Calculated properties

structural model 3 of SiO2 on (001)-oriented Si, Si atom (bonded to 1 H at 1.45 Å, 2 O at 1.64 to 1.65 Å and 1 Si at 2.30 Å; bonded to the added H; 0.5 Å into the amorphous SiO2 from the interface) at a regular Si-Si bond with added 2 H (charge 0; 0.6 Å into the Si from the interface) in a stack / PBEsol ΔSCF on HSE06 geometries (remark: atoms' shifts narrowly missed their lab check; one small model of the interface; atoms move off their sites; a lower structure may be missing; the frozen core made Si's shifts 12% too large in test molecules; includes this model's interface dipole) / Si 2p core-level binding-energy shift ΔEB from the average peak position inside the pristine silicon: 1.77 eV / initial-state (IS) core-level shift ΔEIS of Si 2p, with the mean binding energy inside the defect-free silicon taken as zero: 0.63 eV / Si 2p final-state shift, referenced to the mean peak position in the interior of the pristine Si: 1.14 eV